First-principles data

HSE06-D3(BJ)//r2SCAN+rVV10 gives tricarbonyl(cycloheptatriene)molybdenum adsorbed on a full inhibitor layer of (dimethylamino)trimethylsilane (bound by SiMe3(NMe2) + H* → SiC3H9* + C2H7N; 2.8 per nm²), less one molecule per cell, on amorphous SiO2 surface with an OH density of 4.1 nm⁻² (A = 1.45 nm² per cell) (remark: not checked against measurements; one patch of a glass that a learned potential made; the slab has a lower form) a molecular E_ads, negative for exothermic adsorption of -0.83 eV.
optB88-vdW//r2SCAN+rVV10 predicts that tetrakis(dimethylamido)hafnium adsorbed on a full inhibitor layer of methanethiol (bound by MeSH + OH* → CH3S* + H2O; 3.3 per nm²), less one molecule per cell, on amorphous HfO2 surface with an OH density of 6.7 nm⁻² (A = 1.19 nm² per cell) (remark: not checked against measurements; one patch of a glass that a learned potential made) has a molecular E_ads, negative for exothermic adsorption of -1.49 eV.
RPBE gives the Σ43 (556)[1-10] symmetric tilt grain boundary in bcc Ta (remark: not checked against measurements; a lower structure may exist; may depend on the cell's size) a work of separation of 3.94 J/m².
DFT (r2SCAN) predicts that polar o-HfO2 with 12.5% of the cations replaced by Ti ((001) thin film under -2% biaxial strain, one quasirandom Hf28Ti4O64 supercell) (remark: not checked against measurements) has an orientationally averaged static dielectric constant, clamped cell of 23.6, a clamped out-of-plane dielectric constant of the film (static) of 24.8, an average high-frequency dielectric constant ε_∞ of 5.01, a static dielectric constant for E ∥ a (long axis), clamped cell of 21.1, a clamped static relative permittivity along b of 24.8 and a clamped static relative permittivity along the polar axis c of 24.8.
RPBE//rev-vdW-DF2 predicts that the elementary step ScI3* + AlH2* → AlH2I* + ScI2* on Al/Sc-terminated Al3Sc(111) (remark: this method puts whole depositions too far uphill) has a reaction energy at infinite separation of the adsorbed species of 0.99 eV.
scalar-relativistic r2SCAN gives a single gas-phase pair of neutral B and Ne atoms (lowest-energy state found, with respect to the isolated atoms) (remark: not checked against measurements) an interaction energy at a separation of 1.2 Å of 4.507 eV, an interaction energy at a separation of 1.3 Å of 3.235 eV, an interaction energy at a separation of 1.4 Å of 2.399 eV, an interaction energy at a separation of 1.5 Å of 1.811 eV, an interaction energy at a separation of 1.6 Å of 1.372 eV and an interaction energy at a separation of 1.8 Å of 0.768 eV.
DFT (r2SCAN) predicts that a Sn atom occupying a Si lattice site (SnSi) in Si2N2O (space group Cmc2_1) (spin-polarized, total moment 1 μB at charge state -1 and 0 μB at charge state -2) (remark: one charge is never the lowest (negative U); such values missed their lab check) has a Franck–Condon shift d_FC in charge state -1, from the geometry of charge state -2 of 1.95 eV and a Franck–Condon shift d_FC in charge state -2, from the geometry of charge state -1 of 1.81 eV.
RPA@PBEsol//r2SCAN+rVV10 predicts that SiH4 adsorbed on bare β-Si3N4(0001) (coverage 0.67 per nm², intact) (remark: not checked against measurements; the surface is metastable, as it has a lower form; at best metastable, as a reacted form is lower in r2SCAN+rVV10) has a binding energy to the surface (negative if bound) of -0.76 eV.
detailed balance with unit sticking on optB88-vdW//rev-vdW-DF2 predicts that adsorbed SiO on silicon-terminated MoSi2(10-11) (hexagonal polymorph) (remark: the same calculation in rev-vdW-DF2 missed its lab check on binding energies) has a log10 k_des(200 °C) in s⁻¹ of -10.7, a log10 k_des(300 °C) in s⁻¹ of -5.9 and a log10 k_des(400 °C) in s⁻¹ of -2.6.
DFT (r2SCAN) gives V_N near the Si3N4/GaN interface on the polar faces of GaN (amorphous Si3N4 on GaN(0001) (Ga face), interface no. 1, 5.5 Å from the interface into the Si3N4, site with 3 Si nearest neighbours) (remark: one site in one model; includes a wider rearrangement of the stack; the defect moves or rebonds away from this site; not converged with the cell's size; the same calculation in HSE06 missed its lab check) a spacing of the (q/q−1) and (q+1/q) charge transition levels, U_eff = ε(q/q−1) − ε(q+1/q), at q = 0 of -1.16 eV.
DFT (r2SCAN) gives a Zn atom (bonded to 4 O; 3.86 Å from the defect) at interstitial H (charge -1; as H on metal; nearest metals In at 1.8 Å, Zn at 2.3 Å, Zn at 2.6 Å, Zn at 2.7 Å and In at 3.2 Å) in amorphous In-Zn-O with In:Zn = 1:1 (remark: not checked against measurements; a learned potential made the glass; usually not the lowest form at this charge; without the cell's charged background, about 0.2 eV higher per unit of positive charge; with the core hole its sign may differ) an initial-state chemical shift of the Zn 1s binding energy from its mean in the defect-free film of -0.06 eV and an initial-state Zn 1s core-level binding energy shift relative to the same atom in the defect-free structure of 0.12 eV.
PBEsol (partly with r2SCAN force constants) + T-matrix predicts that the Ni interstitial (Ni_{i}) in zinc-blende GaAs (charge-neutral) (remark: not checked against measurements; rough, as an atom is too loosely held to be harmonic) has a resonant frequency of phonon–defect scattering of 3.4 THz.
DFT (r2SCAN) gives Hf0.75Zr0.25O2:La (Pca2₁, 12.5% cation-site substitution, 3.12% of O sites vacant for charge balance) (fully relaxed, one Hf21Zr7La4O62 special quasirandom structure (SQS), single-domain, x_1 along the long axis and x_3 along P, with P referenced to fluorite) (remark: not checked against measurements) a stiffness coefficient C11 of 284 GPa, a stiffness coefficient C22 of 350 GPa, a stiffness coefficient C33 of 328 GPa, a stiffness coefficient C23 of 139 GPa, a stiffness coefficient C13 of 145 GPa and a stiffness coefficient C12 of 117 GPa.
LAK on r2SCAN geometries predicts that an O atom (bonded to 3 In and 1 Ga; to 3 In without the defect; 3.15 Å from the defect) at interstitial H (charge -1; as a hydroxyl; nearest metals Ga at 2.4 Å, In at 2.6 Å, In at 2.7 Å, In at 3.2 Å and In at 3.2 Å) in a-InGaZnO (In:Ga:Zn = 2:2:1) (remark: such values missed their lab check; a learned potential made the glass; metals trap two of the electrons, and in HSE06 such forms are almost never as stable as charge +1; includes a lasting rearrangement of the glass) has a ¹⁷O quadrupolar coupling constant C_Q of -1.14 MHz.
dielectric-dependent range-separated hybrid r2SCAN gives vacancy–substitutional complex V_S–Ti_Mo in a freestanding 2H-MoS2 sheet (remark: such values missed their lab check) a (-/2-) charge transition level above the VBM of 2.31 eV, a (-/2-) charge transition level below the CBM of 0.44 eV and a vacuum-referenced (-1/-2) charge transition level of -4.35 eV.
r2SCAN-D4//ωB97X-D3(BJ) predicts that the gas-phase dissociative electron attachment e⁻ + WO2(NMe2) → WO(NMe2) + O⁻ (remark: not checked against measurements) has a thermodynamic threshold energy at 0 K of 6.22 eV.
rev-vdW-DF2 gives splitting of chemisorbed SiF2N(CH3)2 into adsorbed SiFN(CH3)2 and a fluorine adatom on Si-terminated CoSi2(111) (remark: this method missed its lab check) an energy barrier for the surface reaction from the adsorbed initial state of 0.92 eV.
r2SCAN+rVV10//rev-vdW-DF2 predicts that Ti(NH2)F adsorbed on N/Ti-terminated TiN(100) (remark: the same calculation in rev-vdW-DF2 missed its lab check) has a ΔE_form (ref. Ti(s), HF(g), NH3(g), H2(g)) of -3.14 eV.
r2SCAN+rVV10 gives wurtzite GaN with Ca on 12.5% of the cation sites and Ti on 12.5% of the cation sites (stress-free, one quasi-random Ga36Ca6Ti6N48 cell, single domain) (remark: not checked against measurements) a piezoelectric stress constant e33 of 1.15 C/m2, a piezoelectric stress constant e31 of -0.38 C/m2, a piezoelectric stress constant e15 of -0.27 C/m2 and an e31,f of -0.84 C/m2.
scalar-relativistic ωB97M-V gives a single gas-phase pair of neutral F and Ar atoms (lowest-energy state found, with respect to the isolated atoms) (remark: not checked against measurements) an interaction energy at a separation of 0.35 Å of 1063.3 eV, an interaction energy at a separation of 0.4 Å of 777.0 eV, an interaction energy at a separation of 0.45 Å of 588.3 eV, an interaction energy at a separation of 0.5 Å of 450.6 eV, an interaction energy at a separation of 0.6 Å of 255.0 eV and an interaction energy at a separation of 0.7 Å of 143.4 eV.
DFT (LDA) gives Ti-doped monoclinic Hf0.5Zr0.5O2 (P21/c) with 6.25% of cation sites substituted (on a (111) polar-phase template at -1% epitaxial strain, in its own energetically favored orientation, one Hf15Zr15Ti2O64 quasirandom configuration) (remark: not checked against measurements; the monoclinic phase is strongly distorted) an orientationally averaged static dielectric constant, clamped cell of 23.3, a static out-of-plane κ at fixed strain, long axis ≈55° and twofold axis ≈55° from the film normal, normal within its acute angle of 21.6, an average high-frequency dielectric constant ε_∞ of 5.24, a lowest principal static κ at fixed strain of 16.7, an intermediate principal clamped static permittivity ε^S of 22.8 and a largest principal static dielectric constant at fixed strain of 30.5.
DFT (PBEsol) gives the Al adatom on Al-terminated CsCl-type NiAl(111) (ideal cut, lowest-energy termination) (remark: not checked against measurements; this ideal face wouldn't be stable in equilibrium) an E_f^eff at 300 °C (relative to stoichiometric bulk) of 0.50 eV.
optB88-vdW//r2SCAN+rVV10 gives the reaction Mo(NtBu)2(NMe2)2 → Mo(NtBu)(NMe2)2* + NtBu* (Mo(NtBu)2(NMe2)2 = bis(tert-butylimido)bis(dimethylamido)molybdenum) at a full inhibitor layer of butylphosphonic acid (bound by BuPO3H2 → PC4H10O3* + ½ H2; 5.9 per nm²), less one molecule per cell, on Mo (110), bare (A = 1.54 nm² per cell) (remark: not checked against measurements; a structure isn't fully relaxed; a surface atom is drawn up, over an unknown barrier; from a constrained structure, not a true saddle; its electronic state is in doubt; the reference layer relaxed to a lower form) an apparent barrier (transition state vs. separated reactants) of 6.40 eV, an E_TS − E_IS, with the adsorbed state as initial state (IS) of 7.31 eV and a TS energy on the inhibited surface relative to that on the uninhibited surface, each at its best site of 10.62 eV.
ωB97X-D3(BJ) predicts that gaseous SeHF (name: fluorohydridoselenium) has a Se–H interatomic distance of 1.469 angstrom, a Se–F interatomic distance of 1.756 angstrom and a F–Se–H angle of 94 °.